First-principles data

- Nb2Au2Hg7Pb5S4 (Pm, monoclinic): r2SCAN meta-GGA net magnetic moment 0.00 μB/atom
- Ba6In2O (C2/m, monoclinic): r2SCAN+rVV10 (remark: the magnetic order is undecided) net magnetic moment 0.11 μB/atom